Simulation summary

| Formula | Symmetry | Case | Functional | Remark | Isotropic ²⁷Al hyperfine coupling a [MHz] | Axial ²⁷Al hyperfine coupling b (A∥ = a + 2b) [MHz] |
|---|---|---|---|---|---|---|
| wurtzite AlN | P63mc | O on N's site next to O on N's site, charge +1, spin 1/2, about Cs symmetry, nucleus: Al with 3 N at 1.85 to 1.88 Å and 1 O at 1.87 Å, 3.21 Å from the atom with the most spin, mean of 2 alike | hybrid DFT (HSE06) | this charge is never the stable one; the isotropic part lacks core polarization | 26.5 | 1.77 |